Calculated properties

[r2SCAN] BPrPt4 in P6/mmm (remark: 4f moments left out): magnetic moment per atom = 0.00 μB/atom
[r2SCAN] MnAg11O2 in C2/m: maximum on-site magnetic moment = 2.91 μ_B, saturation magnetization = 0.00 T, magnitude of the spin polarisation of the Fermi-level density of states = 0.0 %, energy gain of the FM state over the most stable alternative spin configuration = -48 meV per magnetic atom
[r²SCAN+D4] Nb3Br8 in P3m1: magnetic moment per atom = 0.00 μB/atom
[r2SCAN] Hf2GeSiO8 in I-4: formation energy per atom = -3.11 eV atom⁻¹
[r²SCAN+U] Pb2VTcO6 in P4/nbm: magnetic moment per atom = 0.00 μB/atom
[r2SCAN] K2Mn3O4 in Fddd: maximum on-site magnetic moment = 3.87 μ_B, saturation magnetization = 0.45 T, energy gain of the FM state over the most stable alternative spin configuration = -156 meV per magnetic atom
[r²SCAN+rVV10] BeF5Sb in P-3m1: average volume per atom = 15.7 Å³ per atom
[r²SCAN+rVV10] Ba2CrSbO6 in P-6m2: average volume per atom = 13.9 Å³ per atom
[r²SCAN+rVV10] Li2MgI4 in I-42m: average volume per atom = 35.5 Å³ per atom
[an optimally tuned hybrid] K2NaOF in P4/nmm: calculated electronic band gap = 5.05 eV
[r²SCAN+rVV10] Br2Cl2Ni in P-3m1: formation energy per atom = -0.55 eV atom⁻¹
[r²SCAN+U+rVV10] Br6NbTl2V in P21/m: formation energy per atom = -0.97 eV atom⁻¹
[r²SCAN+rVV10] HfI6K2 in I4/m: average volume per atom = 40.3 Å³ per atom
[r2SCAN] N2O2SnZn3 in Pm: magnetic moment per atom = 0.00 μB/atom
[r2SCAN] CuLaPd in Pnma: ρ = 8.17 g/cm3, cohesive energy = 4.54 eV atom⁻¹, D(EF) = 0.575 per eV per atom
[optB86b-vdW] CsSbSe3 in P-1: average volume per atom = 34.1 Å³ per atom
[HSE06] HKMnS in Cc: calculated minimum vertical gap between the valence and conduction bands = 3.74 eV
[r2SCAN] CSi in Pbca: ρ = 3.09 g/cm3, formation energy ΔEcp relative to the most competing phases = 91 meV atom⁻¹, cohesive energy = 6.35 eV atom⁻¹; vs measured: CSi (phase not stated): density = 3.22 g/cm³ (true density), cohesive energy = 6.34 eV per atom
[r²SCAN+rVV10] C6I2Se2Sr3 in P-3m1: ρ = 4.17 g/cm3, cohesive energy = 5.79 eV atom⁻¹, D(EF) = 0.001 per eV per atom
[r²SCAN+U] MnO3Pb in Pnma: calculated electronic band gap = 2.16 eV
[a learned potential, which relaxed it where DFT didn't] ScPtH in P4/mmm: MLFF-relaxed volume = 12.50 Å³ per atom, formation energy (MLIP relaxation, no DFT) = -0.781 eV atom⁻¹, MLIP hull distance at the MLIP-optimized geometry = 159 meV atom⁻¹
[r2SCAN] Mn2Pt3Sb3Zr in C222: average volume per atom = 20.9 Å³ per atom
[HSE06] NO3 in Cmme: calculated minimum vertical gap between the valence and conduction bands = 2.89 eV
[PBE] Pr5Fe2B6 in R-3m: bulk modulus K = 80 GPa
[r²SCAN+rVV10] BiCmCl6 in P-3 (remark: the magnetic order is undecided): maximum on-site magnetic moment = 6.77 μ_B, saturation magnetization = 0.41 T, energy gain of the FM state over the most stable alternative spin configuration = 0.0 meV per magnetic atom
[r²SCAN+rVV10] BrCLiO2 in I4/m: average volume per atom = 19.5 Å³ per atom
[r²SCAN+U] Cl6CoCrCs in F-43m: average volume per atom = 25.8 Å³ per atom
[PBE] F6PRb in R-3m: ρ = 2.99 g/cm3, formation energy ΔEcp relative to the most competing phases = -184 meV atom⁻¹, cohesive energy = 4.19 eV atom⁻¹
[r2SCAN] layered α-AlLiO2: ρ = 3.42 g/cm3, formation energy ΔEcp relative to the most competing phases = -83 meV atom⁻¹, cohesive energy = 5.68 eV atom⁻¹; vs measured: density = 3.401 g/cm³ (α)
[r2SCAN] CrMo2Si6 in Fmmm: bulk modulus K = 215 GPa
[r²SCAN+rVV10] RbAg5S3 in P4/nbm: elastic shear modulus = 16 GPa, tensile modulus = 44 GPa
[r2SCAN] F6K3Lu in P21/c: average volume per atom = 18.1 Å³ per atom